Computed values

Calculations on nickel in an interstitial position (Ni(i)) in α-aluminium oxide (q = +2, S = 1, approximate S6 symmetry) with r2SCAN on HSE06 geometries yield a net spin on all the Al atoms of 0.00 electrons, a net spin on all the Ni atoms of 1.56 electrons and a net spin on all the O atoms of 0.44 electrons.
With PBEsol on HSE06 geometries, we obtain for a germanium–hydrogen defect pair (Ge(Al)–H(i)) in aluminium nitride (net charge +1, electron spin 1/2, roughly Cs local symmetry) (remark: this charge is never the stable one) a net spin on all the Al atoms of 0.10 electrons, a net spin on all the Ge atoms of 0.00 electrons, a net spin on all the H atoms of 0.49 electrons and a net spin on all the N atoms of 0.41 electrons.
Calculations on an aluminum–nitrogen defect pair (AlGe–NGe) in germanium (experimental lattice parameters, q = -1, S = 1/2, approximately Cs symmetry) with PBEsol on HSE06 geometries (remark: this charge is never the stable one) yield a net spin on all the Al atoms of 0.01 electrons, a net spin on all the Ge atoms of 0.88 electrons and a net spin on all the N atoms of 0.11 electrons.
With HSE06, we obtain for an aluminum–nitrogen defect pair (AlHf–NO) in hafnium zirconate in Pc (polar o-phase, (001) planes stacked Hf/Zr/Hf/Zr, q = +3, spin state S = 1/2, O site with a first shell of 2 Hf + 1 Zr at d_avg = 2.11 Å, local symmetry ~C1) a net spin on all the Al atoms of 0.02 electrons, a net spin on all the Hf atoms of 0.00 electrons, a net spin on all the N atoms of 0.58 electrons, a net spin on all the O atoms of 0.39 electrons and a net spin on all the Zr atoms of 0.02 electrons.
Calculations on an aluminum–tantalum defect pair (AlSn–TaSn) in rutile tin(IV) oxide in P4_2/mnm (net charge +1, electron spin 1/2, roughly Cs local symmetry) with r2SCAN on HSE06 geometries yield a net spin on all the Al atoms of -0.01 electrons, a net spin on all the O atoms of 1.03 electrons, a net spin on all the Sn atoms of -0.02 electrons and a net spin on all the Ta atoms of 0.00 electrons.
With HSE06, we obtain for Al on In's site next to Mo on In's site in bixbyite In2O3 in Ia-3 (charge +1, spin 1, on the In site with 6 O at a mean 2.18 Å and the In site with 6 O at a mean 2.19 Å, about C1 symmetry) a net spin on all the Al atoms of 0.01 electrons, a net spin on all the In atoms of 0.05 electrons, a net spin on all the Mo atoms of 1.64 electrons and a net spin on all the O atoms of 0.30 electrons.
Calculations on the aluminum–vacancy pair (AlC–VC) in cubic diamond (carbon) (-1 charge state, S = 1, nearly D3d) with r2SCAN on HSE06 geometries yield a net spin on all the Al atoms of 0.04 electrons and a net spin on all the C atoms of 1.96 electrons.
With HSE06, we obtain for an aluminum–calcium defect pair (AlGa–CaGa) in beta-gallia (0 charge state, spin-1/2, at Ga sites with 6 and 6 O neighbors at average distances of 2.00 and 2.00 Å respectively, near-C1 symmetry) a net spin on all the Al atoms of -0.01 electrons, a net spin on all the Ca atoms of 0.00 electrons, a net spin on all the Ga atoms of -0.01 electrons and a net spin on all the O atoms of 1.02 electrons.